Simulation summary

Within DFT-r2SCAN, PdGeTeO6 (P312, #149) is found to have a net spin moment of 0.00 μB per atom.
Within DFT-r2SCAN, NaSr7Ti4V4N16 (Cm) is found to have a V/N of 14.0 A^3/atom.
Within r2SCAN+rVV10, GeSb2O7 (P42/m) is found to have a V/N of 11.5 A^3/atom.
Within DFT-r2SCAN, Ca2Pd(PO4)2 (C2/m) is found to have a formation energy per atom of -2.60 eV/atom.